First-principles data

ZnAgMg2Ba (I4mm)
functional: HSE06
ΔH_f: -0.18 eV/atom